At the HSE06 hybrid DFT level, the titanium-aluminum pair (Ti_Hf–Al_Si) in zircon-type hafnium(IV) silicate (charge +1, spin 1, about C1 symmetry, nucleus: O with 1 Al at 1.80 Å and 2 Hf at 2.20 to 2.36 Å, with the most spin) shows an a_iso(¹⁷O) of -23.7 MHz, an anisotropic ¹⁷O hyperfine coupling constant b (A∥ = a + 2b) of -62.5 MHz, a quadrupolar coupling constant χ of oxygen-17 of -14.4 MHz, a η_EFG of 0.19, a ∫(ρ↑ − ρ↓) dV over the atom's Voronoi cell of 0.840 electrons and a net s-electron spin within the atom's projector augmented-wave sphere of 0.012 electrons.
At the r2SCAN on HSE06 geometries level, the lithium-silver pair (Li_i–Ag_Zn) in wurtzite zinc monoxide (charge +1, spin 1/2, about Cs symmetry, nucleus: O with 1 Li at 1.83 Å, 3 Zn at 1.98 to 2.03 Å and 1 Ag at 2.38 Å, 2.38 Å from the atom with the most spin, mean of 2 alike) shows a quadrupolar coupling constant χ of oxygen-17 of 1.33 MHz and a ∫(ρ↑ − ρ↓) dV over the atom's Voronoi cell of 0.076 electrons.
According to r2SCAN+rVV10, the ligand transfer F* + Ti(NMe2)4 → NMe2* + TiF(NMe2)3, which hands NMe2 to a top Hf atom (originally bonded to 6 F) on (100) HfF4 (in-plane supercell area: 1.52 nm2) (remark: not checked against measurements) has an initial-state adsorption energy E_ads (negative values indicate binding) of -2.05 eV, a reaction energy from the separated reactants to the separated products of -0.56 eV, a reaction energy from the separated reactants to the adsorbed products, before desorption of -2.01 eV and a desorption energy of the volatile product of 1.46 eV.
At the RPBE on rescaled r2SCAN geometries level, the Ag-B pair (Ag on Cu's site and interstitial B) in Cu (copper) (Fm-3m) (108-atom host supercell) (remark: not checked against measurements; the lone B has another site of nearly the same energy; only an order of magnitude, with no vibrational entropy) shows a log₁₀ Keq for the pairing reaction X + Y ⇌ XY at 100 °C (dilute limit, concentrations normalized per host atom) of 2.1 and a log₁₀ Keq for the pairing reaction X + Y ⇌ XY at 400 °C (dilute limit, concentrations normalized per host atom) of 1.8.
According to r2SCAN+rVV10, the etch step (*O)3SiF + HF(g) + NH3(g) → (*O)2SiF2 + *OH + NH3(g) (HF breaking the Si-O back bond, with NH3 as the proton's relay) on amorphous SiO2 with 1.4 × 10¹⁴ free OH groups/cm² (reacting Si: initial d(Si-F) = 1.58 Å, d(Si-O) = 1.62, 1.64, 1.66 Å, 1.66 Å bond broken, 1.45 nm² supercell) (remark: one patch of a glass that a learned potential made; one site of one small amorphous model; other bonds change too; the surface is metastable, as it has a lower form) has a zero-point energy correction to the reaction energy from separated reactants to separated products of 0.11 eV.
According to r2SCAN meta-GGA, the calcium-boron pair (Ca_Ga–B_Ga) in α-gallium mononitride (total magnetic moment 1 μB for q = 0 and 0 μB for q = -1) (remark: from an extrapolated curve; such values missed their lab check) has a Franck–Condon relaxation energy in charge state 0 after a vertical transition from charge state -1 of 0.48 eV and a Huang–Rhys S of the final charge state 0 after a vertical transition at the geometry of charge state -1 of 13.
At the r2SCAN-D4//ωB97X-D3(BJ) level, the product complex of the gas-phase abstraction RuF5 + GeH3 → RuF4 + GeH3F (quintet) (remark: not checked against measurements) shows a relative enthalpy ΔH at 298 K (isolated reactants taken as zero) of -297.9 kJ mol⁻¹.
At the r2SCAN ΔSCF level, an In atom (with a share of the trapped electrons; neighbours O at 2.20, 2.31, 2.38 and 2.39 Å; nearest metal Zn at 2.74 Å; 3.99 Å from the defect) at interstitial H (charge -1; as a hydroxyl; nearest metals Zn at 2.5 Å, Ga at 2.5 Å, Ga at 2.6 Å, Zn at 2.9 Å and Ga at 3.1 Å) in amorphous In-Ga-Zn-O (In:Ga:Zn = 1:2:1) (remark: not checked against measurements; a learned potential made the glass; it may ionize in a larger cell; metals trap two of the electrons, and in HSE06 such forms are almost never as stable as charge +1; includes a lasting rearrangement of the glass; without the cell's charged background, about 0.2 eV higher per unit of positive charge) shows an In 3d core-level binding energy shift relative to the In average in the defect-free film of -0.71 eV.
According to optB88-vdW//rev-vdW-DF2, H2* + Cl* → HCl* + H* over Ir(111) at an Cl precoverage of 7.8 per nm² (periodic surface cell of 1.03 square nanometres) (remark: the same calculation in rev-vdW-DF2 missed its lab check on clean surfaces' barriers; the layer rearranges into a higher form than its reference, and a lower one may exist; the search may have missed a lower arrangement of the layer; it binds differently on the clean surface; the clean surface's value is doubtful) has a change in transition-state energy from the clean surface, with both energies relative to the gas of 0.86 eV.
According to PBEsol ΔSCF on r2SCAN+rVV10 geometries, an O atom (in HO3Ru; bonded to H and Ru, and to Ge of the surface) of reacted RuO4 (split into GeHO3Ru (with GeH from the slab, on Ge) and O (on Ge)) on Ge(100)-(2×1) with the dangling bond of every dimer atom saturated by one H (0.78 nm⁻² coverage) (remark: not checked against measurements; other products may be lower; less sure, as electrons probably drifted into a level that the hole pulls down) has an O 1s binding energy minus that of O bonded to Ru in gaseous RuO4 of -3.42 eV.
According to PBE0-D3(BJ)/SMD//B3LYP-D4 with no outer waters, the aqueous conversion of [Zr(C2H3O2)(OH)(H2O)5]²⁺ (dodecahedral, singlet, ligand bound by 2 carboxyl O) to [Zr(C2H3O2)(OH)(H2O)6]²⁺ (dodecahedral, singlet, ligand bound by 1 carboxyl O) (balanced by liquid water; ligand, in any protonation state: acetate) (remark: not checked against measurements) has a standard Gibbs energy difference (products − reactants) at 25 °C of 18.1 kJ mol⁻¹.
According to detailed balance with unit sticking on optB88-vdW//rev-vdW-DF2, Al(CH3)2Cl on Al-terminated NiAl(100) (remark: the same calculation in rev-vdW-DF2 missed its lab check on binding energies) has a log10 of the rate constant for desorption in s⁻¹ at 200 °C of -3.0, a log10 of the rate constant for desorption in s⁻¹ at 300 °C of 0.6 and a log10 of the rate constant for desorption in s⁻¹ at 400 °C of 3.1.